First-principles data

Crystal; Space group; System; Theory; Remark; Result
Tl₂InSbS₄; P-42m; -; DFT (PBE); -; "hole effective mass (harmonic mean over directions) 0.647 m₀; ΔE relative to the I-42m configuration 0.397 meV per atom"
GaB₂N₂P; Amm2; at the lattice parameters of AlB₂N₂P; rVV10; doubtful; hole effective mass (harmonic mean over directions) 0.803 m₀
TiSi₂O₆; C2; +1% [010] uniaxial strain; DFT (r2SCAN); -; "hole effective mass (harmonic mean over directions) 2.795 m₀; strain energy 0.037 meV per atom; uniaxial normal stress (compression negative) 0.521 GPa"
InGaO₃; Cm; -; DFT (PBE); -; hole effective mass (harmonic mean over directions) 1.960 m₀
HfCl₄; P2/c; -1% [001] uniaxial strain; optB88-vdW; doubtful; hole effective mass (harmonic mean over directions) 1.825 m₀
ScGa₃O₆; Cm; -; DFT (PBEsol); doubtful; hole effective mass (harmonic mean over directions) 1.039 m₀
GeSSe; -; sheet; MS2; -; hole effective mass (harmonic mean over directions) 0.509 m₀
CSiO₄; P-6m2; -; r2SCAN+D3(BJ); doubtful; hole effective mass (harmonic mean over directions) 1.898 m₀